Q: What does DFT-r2SCAN give for Al₂CuAsSe₂ (I4̄m2, tetragonal)?
A: The electronic dielectric constant is 7.35, the ε_0 − ε_∞ is 2.02, the refractive index n is 2.71, the refractive index anisotropy (Δn) is 0.048, the reflectance R (hν < E_g) is 0.213 and the electronic polarisability is 21.4 Å³ per formula unit.

Task: estimate the DFT-HSE06 result for silicon(IV) oxide (Ibam, orthorhombic).
Answer: electronic dielectric constant 2.30, refractive index n 1.52, refractive index anisotropy (Δn) 0.010, reflectance R (hν < E_g) 0.042 and electronic polarisability 2.81 Å³ per formula unit
In experiments on SiO2 (amorphous), the refractive index is 1.46 (infrared). In experiments on SiO2 (phase not stated), the electronic permittivity is 2.3 (square of refractive index) and the size of the birefringence is 0.009.

Task: estimate the PBEsol+U result for SrV₃B₄O₁₂ (P1, triclinic).
Answer: electronic dielectric constant 8.09, ε_0 − ε_∞ 9.79, refractive index n 2.84, refractive index anisotropy (Δn) 0.840, reflectance R (hν < E_g) 0.230 and electronic polarisability 33.8 Å³ per formula unit

Task: estimate the DFT-r2SCAN result for Sr3W2O9 (R-3c) (remark: has imaginary modes).
Answer: electronic dielectric constant 3.84, refractive index n 1.96, refractive index anisotropy (Δn) 0.004, reflectance R (hν < E_g) 0.105, electronic polarisability 21.7 Å³ per formula unit and highest infrared-active longitudinal optical mode frequency 867 cm⁻¹